Calculated properties

PET-OMat-S (machine-learned potential) predicts that a neutral missing Sn atom in cubic B1 Co3 Sn1 (Pm-3m, cubic) (35-atom cell, μi = μi(pure element)) has a defect formation energy of 2.76 eV.